Computed values

Within PBEsol on r²SCAN geometries, a struck N lattice atom in B1 N1 (F4̄3m, cubic) (primary knock-on atom with 4 bonds to B, initial kinetic energy 29.7 eV, directed along [0.17 -1 0.01], 48° from head-on with a bonded neighbor, aimed 0.6 Å wide of the N atom 3.6 Å ahead, one 184-atom simulation at 0 K) (remark: not checked against measurements) is found to have a stored energy of the relaxed damage of 14.82 eV.
Within r²SCAN molecular dynamics, a recoiling P atom in GaP (F-43m) (bonded to 4 Ga, 144-atom cell at 0 K, kicked along [0.32 -0.48 1], 26° from pointing at a bonded neighbour, on a line that passes 1.0 Å from the Ga atom 2.1 Å ahead) (remark: not checked against measurements) is found to have an E_stored (relaxed defects, E_PKA = 39.1 eV) of 5.31 eV and an E_stored (relaxed defects, E_PKA = 42.8 eV) of 6.43 eV.